Simulation summary

amorphous InGaZnO4 quenched at 270 K/ps, O atom (bonded to 2 In and 2 Zn; 2.85 Å from the defect) at interstitial H (charge +1; as a hydroxyl; nearest metals Zn at 2.3 Å, In at 2.6 Å, Ga at 2.6 Å, Zn at 2.7 Å and In at 3.0 Å) by DFT (r2SCAN) (remark: such values missed their lab check; a learned potential made the glass) -> ¹⁷O quadrupolar coupling constant C_Q 2.35 MHz, electric-field-gradient (EFG) asymmetry η 0.39